First-principles data

1. rhombohedral GeSb6S10 (space group R-3m), under 0.5 GPa: B1WC computed band-gap energy 0.87 eV